DFT results

hexagonal Fe6SiGe2 [P-62m, no. 189]
functional: SevenNet-0 (machine-learned potential)
remark: without LO-TO splitting
highest zone-center phonon: 320 cm-1

tetragonal TiPt7 [I4/mmm, no. 139]
functional: DFT-PBEsol
remark: without LO-TO splitting
highest zone-center phonon: 230 cm-1

orthorhombic MgVO3 [Cmcm, no. 63]
functional: PET-OMat-S+D3(BJ) (machine-learned potential)
remark: without LO-TO splitting
highest zone-center phonon: 966 cm-1

monoclinic AgSn2As3 [Cc, no. 9]
functional: DFT-PBEsol
remark: without LO-TO splitting
highest zone-center phonon: 223 cm-1